Calculated properties

r²SCAN on HSE06 geometries gives N on O's site next to Zn on In's site in bixbyite In2O3 (Ia-3) (charge +3, spin 1/2, on the In site with 6 O at a mean 2.19 Å, about C1 symmetry, nucleus: In with 6 O at 2.10 to 2.24 Å, 3.03 Å from the atom with the most spin) a NQCC of ¹¹⁵In of 153 MHz and a Voronoi atomic spin population ρ of 0.009 electrons.

r²SCAN on HSE06 geometries predicts that In on C's site in C (Fd-3m) (charge 0, spin 1/2, about C3v symmetry, nucleus: In with 12 C at 1.89 to 2.61 Å, part of the defect, 1.95 Å from the atom with the most spin) has a NQCC of ¹¹⁵In of 754 MHz and a Voronoi atomic spin population ρ of 0.070 electrons.

PBEsol on HSE06 geometries predicts that Li on Zn's site next to interstitial F in InGaZnO4 (P2/m) (Ga and Zn ordered in rows, charge -1, spin 1/2, about C1 symmetry, nucleus: In with 6 O at 2.14 to 2.23 Å, 5.04 Å from the atom with the most spin) (remark: the sign means little, as η is near 1) has a NQCC of ¹¹⁵In of -147 MHz.

DD-PBE0 on HSE06 geometries predicts that a complex of an In dopant on a Ga site and a Be dopant on a Ga site in monoclinic gallia (charge 0, spin 1/2, on the Ga site with 4 O at a mean 1.84 Å and the Ga site with 6 O at a mean 2.00 Å, about C1 symmetry, nucleus: In with 6 O at 2.06 to 2.22 Å, part of the defect, 2.22 Å from the atom with the most spin) has a NQCC of ¹¹⁵In of 197 MHz and a Voronoi atomic spin population ρ of -0.004 electrons.